First-principles data

HfTa2Pt2S10 (C2/m) (-1.5% (100) biaxial strain) was studied in r2SCAN+D3(BJ), where its unit-cell edge length a equals 13.31 Å, its b-axis length equals 3.427 Å, its lattice constant c equals 13.06 Å, its ρ_calc equals 6.992 g/cm3, its ⟨dNN⟩ equals 2.406 Å and its minimum first-shell distance around Pt equals 2.364 Å.
Na2SnTeO6 (R3) (+1% [0001] uniaxial strain) was studied in HSE06 hybrid DFT, where its computed lowest direct bandgap equals 4.531 eV.
Zr2GaC (R-3m) was studied in N12, where its (ρλ)_ab equals 13.34 10⁻¹⁶ Ω m², its ρ × λ parallel to the c axis equals 41.16 10⁻¹⁶ Ω m² and its relative total energy (R3m phase taken as zero) equals -13.31 meV per atom.
Within PET-OMat-S (machine-learned potential), LaAgAl6 (P4/mmm) is found to have a GH of 24.36 GPa, a Young's modulus (Voigt–Reuss–Hill average) of 65.41 GPa, an elastic modulus C11 of 101.5 GPa, an elastic modulus C12 of 33.37 GPa, an elastic modulus C13 of 68.41 GPa and an elastic modulus C33 of 98.53 GPa.
Within mBEEF, MoRuIrO6 (P3m1) (-1% (0001) biaxial strain) is found to have a total magnetic moment per atom of 0.2 μ_B/atom.
Within PET-OMat-S (machine-learned potential), MoTa3Nb2C3 (P3m1) is found to have a GH of 103.6 GPa, a Young's modulus (Voigt–Reuss–Hill average) of 270.6 GPa, an elastic modulus C11 of 414.7 GPa, an elastic modulus C12 of 126.6 GPa, an elastic modulus C13 of 144.3 GPa and an elastic modulus C33 of 425.1 GPa.
Mg2SeTe (R-3m) (+1% uniaxial strain along [1-100]) was studied in r2SCAN meta-GGA, where its average strain perpendicular to the loading direction equals -0.220 %.
Sc3AlN4 (Cmmm) (-0.5% biaxial strain in the (001) plane) was studied in PET-OMat-S (machine-learned potential), where its atomic volume equals 11 Å³/atom.